Simulation summary

Crystal & Case & Method & Remark & Binding energy Eb of the carbon 1s level with respect to the vacuum level of the surface without adsorbates (calibrated to one measured line) [eV] \\
\hline
fluorinated anatase TiO2(101), with 5.2 terminal F and 5.2 bridging F per nm² & C atom (bonded to 3 H and C) of intact adsorbed acetic acid, adsorbate coverage of 0.86 per nm² & HSE06 ΔSCF on r2SCAN+rVV10 geometries & its lab check passed, but had no case like this & 291.84 \\